{"compound": "Pb₃SeTe₂", "space_group": "P3̄m1", "method": "MACE-MPA-0 (machine-learned potential)", "lowest optical phonon frequency at Γ (imaginary shown as negative) [cm-1]": 31.87}
{"compound": "ZrGeSi2O8", "space_group": "C2/m", "method": "rigid-ion Morse (force field)", "lowest optical phonon frequency at Γ (imaginary shown as negative) [cm-1]": -229.9}
{"compound": "MoWS4", "space_group": "P-6m2", "system": "+1% biaxial strain in the (0001) plane", "method": "GFN1-xTB (tight binding)", "remark": "doubtful: it relaxed to a cell whose proportions differ from the given one's by over 8%", "lowest optical phonon frequency at Γ (imaginary shown as negative) [cm-1]": 22.86}
{"compound": "Cd3SSeTe", "space_group": "P3m1", "method": "Stillinger-Weber (force field)", "lowest optical phonon frequency at Γ (imaginary shown as negative) [cm-1]": 54.06}